When a full inhibitor layer of methoxytrimethylsilane (bound by SiMe3(OMe) + H* → SiC3H9* + CH4O) on OH-terminated amorphous Al₂O₃ (7.2 OH nm⁻²) (1.11 nm² supercell, coverage of 2.7 molecules/nm²) is calculated with r²SCAN+rVV10 (remark: one patch of a glass that a learned potential made; sensitive to the site; the slab has a lower form; this layer may not form), the mean silicon-oxygen bond length to the surface is 1.63 Å, the mean Bader charge summed over the atoms of a molecule's largest adsorbed fragment is 0.83 e and the shift in the slab cell's dipole moment on inhibitor coverage, relative to the uninhibited surface (positive end towards vacuum counted as positive) is -0.16 e Å.